Computed values

We ran r2SCAN meta-GGA on GaY4N5 [Immm] and found that its crystallographic density D_x is 5.985 g/cc, its nearest-neighbor distance averaged over all atoms is 2.343 Å, its a is 3.377 Å, its lattice constant b is 4.858 Å, its c lattice constant is 16.76 Å and its mean distance between the yttrium site and the 6 closest atoms is 2.414 Å. We ran MACE-MPA-0 (machine-learned potential) on CuHg2InS4 [Cm] and found that its mean atomic volume is 24 Å3/atom. We ran mBEEF on CaSr3Cl8 [Pm-3m] and found that its CBM effective mass is 0.61 m_0. We ran DFT (PBEsol) on Lu2S3 [C2/c] and found that its mean atomic volume is 23 Å3/atom.